K2LiP in R3m, no. 160 by optB88-vdW (remark: doubtful: it relaxed to a cell whose proportions differ from the given one's by over 8%) => hole mass (harmonic mean over directions) 0.499 m_e, shear modulus (Hill average) 9.98 GPa, Young's modulus (Hill average) 24.52 GPa, elastic constant C11 43.38 GPa, elastic constant C12 15.25 GPa
K2AcSbSe4 in P2/m by GGA-PBEsol (remark: without LO-TO splitting) => top optical phonon 164 cm-1
YAgSn2S4 in P2/m, +2% uniaxial strain along [001], other dimensions held by LDA => energy relative to the unstrained cell 3.413 meV/atom, uniaxial stress, positive in tension 2.487 GPa
WGe5C6 in C222, on the lattice of WSi5C6 by GGA-PBEsol => density of states within about 0.4 eV of the Fermi level 0.335 states/eV per atom
MgCd2BeTe4 in Pm, no. 6 by LDA => mean electron mass 0.10 m_e
Sr2NiCuSb2 in P-6m2, no. 187 by GGA-PBEsol => energy of formation -0.7 eV/atom
HfSnS2Se2 in C2/m, no. 12 by rVV10 (remark: without LO-TO splitting) => top optical phonon 297 cm-1
BaPtZn2 in R-3m by HSE (remark: without LO-TO splitting) => top optical phonon 181 cm-1